Simulation summary

r2SCAN-L predicts that dry ice (carbon dioxide) has a mean electron effective mass of 0.74 electron masses.

r2SCAN+D3(BJ)-ATM predicts that C5H4N2O2 (P21/m) (uniaxial [010] strain of -1%) (remark: doubtful) has a mean electron effective mass of 3.05 electron masses.

GGA-PBEsol gives Al5 As7 In3 P1 (R3m) a mean electron effective mass of 0.07 electron masses.

r²SCAN predicts that F7 Ga1 Rb1 Sc1 (Immm) has a mean electron effective mass of 0.66 electron masses.